First-principles data

Crystal, Symmetry, Functional, Remark, Bulk modulus [GPa], experimental value
ordered RbGaSe1.5S0.5, #1, DFT (r2SCAN), -, 16, -
Hf4Rh5Sc, #123, PET-MAD-S 1.6 (machine-learned potential), -, 151, -
chalcopyrite silver indium disulfide, #122, DFT (PBEsol), -, 63, bulk modulus 54.1 GPa (chalcopyrite)
BInZr3, #221, hybrid DFT (HSE06), -, 123, -
O4WY, #65, DFT (PBEsol), -, 193, -
RuTa2, #69, hybrid DFT (HSE06), -, 259, -
Br2O4Sn3Te, #38, DFT (PBEsol), -, 48, -
In4GaTe5, Immm, DFT (PBEsol), -, 49, -
GaMg5Pt4, #12, PET-OMat-S (machine-learned potential), -, 92, -
HfMnSi2Zr, #12, PET-OMat-S (machine-learned potential), -, 153, -
CdO6TeTi, #149, MACE-MPA-0+D3(BJ) (machine-learned potential), -, 129, -
TlInCl6, C2, PET-OMat-S+D3(BJ) (machine-learned potential), -, 14, -
Co3Ga2, #123, DFT (PBEsol), -, 202, -
TiV4Pt5, P4/mmm, MACE-MPA-0 (machine-learned potential), -, 234, -
Pb3SeSn2Te4, #139, PET-OMAD-S (machine-learned potential), -, 41, -
GaRu4Ti5, #123, PET-OMat-S (machine-learned potential), -, 180, -
Ba2SrCa, R3m, SevenNet-l3i5 (machine-learned potential), -, 9, -
Zn3STe2, Imm2, DFT (PBEsol), -, 57, -
ordered Sn0.5Si0.5O2, #173, rigid-ion Morse (force field), doubtful, 98, -
ZrV4Ru5, P4/mmm, DFT (PBEsol), -, 242, -
CNOTi6, #102, DFT (PBEsol), -, 206, -
ordered Cd0.5Hg0.5BeTe2, #82, DFT (PBEsol), -, 50, -
ordered BiSb2O4Br0.5Cl0.5, #139, DFT (r2SCAN), -, 76, -
ordered Cd0.75Zn0.25S0.25Te0.5Se0.25, #6, DFT (PBEsol), -, 48, -
ordered Mg0.2Cd0.8Se0.4Te0.6, #8, DFT (PBEsol), -, 44, -
Fe2Ge, #139, DFT (PBEsol), -, 151, -
Zr2Al2Si2C5, R-3m, hybrid DFT (HSE06), -, 204, -
HfTiInAl, I4/mmm, vdW-DF2, -, 90, -
Rb3K2CuAs2, R-3m, GAM, -, 14, -
CoAg, P-3m1, EAM (force field), -, 133, -
FeCoPt6Cu8, P-1, EAM (force field), -, 173, -
Zr6AlGaP, P-6, DFT (r2SCAN), -, 122, -